formula	symmetry	case	method	remark	result
sinoite (N2OSi2)	-	H–vacancy defect pair (H(i)–V(N))	HSE06 hybrid DFT	v_N–H_i(0) can rearrange into a lower defect; v_N–H_i can rearrange into a lower defect	transition level above valence band (+2/0) 1.81 eV; transition level below conduction band (+2/0) 4.80 eV; transition level above valence band (0/-2) 5.05 eV; transition level below conduction band (0/-2) 1.56 eV
AlGa3N4	Cm	Ni at the Ga position (NiGa), site 2a at 0 0 0	HSE06 hybrid DFT	-	transition level above valence band (0/-1) 1.83 eV; transition level below conduction band (0/-1) 1.90 eV